Calculated properties

## GaSb/In0.5625Al0.4375As0.9375Sb0.0625 on GaSb(001)
HSE06 + spin-orbit coupling results
Ec(In0.5625Al0.4375As0.9375Sb0.0625) - Ec(GaSb): -0.379 eV
Ev(GaSb) - Ev(In0.5625Al0.4375As0.9375Sb0.0625): 0.635 eV
calculated energy gap of GaSb: 0.589 eV
calculated energy gap of In0.5625Al0.4375As0.9375Sb0.0625: 0.845 eV

## film of cubic LuS(100) on bcc Cs(100)
r2SCAN+rVV10 results
separation work: 0.275 J/m^2
shortest interatomic distance across the interface: 3.68 Å
contact potential difference Φ(LuS) − Φ(Cs): 0.308 eV